When Ni₈Ge₂As [C2/m] is calculated with r2SCAN meta-GGA, the quadrupole coupling size (As) is 44.8 MHz and the highest NQR line (As) is 22.6 MHz. We ran r2SCAN meta-GGA on La₂Mn₂Cu₁₅ [R3̄m] and found that its quadrupole coupling size (Mn) is 31.7 MHz and its highest NQR line (Mn) is 9.51 MHz.